Calculated properties

We ran r2SCAN+rVV10 on the reaction Ga-O + HBr → Ga-Br + H-O of one molecule with one Ga-O bond in Ga2O3 (amorphous) (at one 1.96 Å bond picked for a low transition state, with the attacked Ga bonded to 5 O, and the leaving O to 3 Ga at angles of 95° and 106° to the bond, before the molecule comes) (remark: a learned potential made the glass) and found that its partial charge of the attacked gallium from Bader analysis is 1.94 e and its net Bader charge on the departing O is -1.29 e. We ran r2SCAN+rVV10 on the reaction Ga-O + H2O → Ga-OH + H-O of one molecule with one Ga-O bond in InGaZnO4 (amorphous) (at one 1.87 Å bond picked as typical, with the attacked Ga bonded to 5 O, and the leaving O to 1 Ga, 2 Zn and 1 In at angles of 103°, 106° and 131° to the bond, with the molecule beside it, before it reacts) (remark: a learned potential made the glass; other bonds change too) and found that its partial charge of the attacked gallium from Bader analysis is 1.90 e, its net Bader charge on the departing O is -1.30 e, its net atomic charge of the molecule's O from Bader analysis is -1.32 e and its QTAIM charge of the transferred H atom is 0.64 e.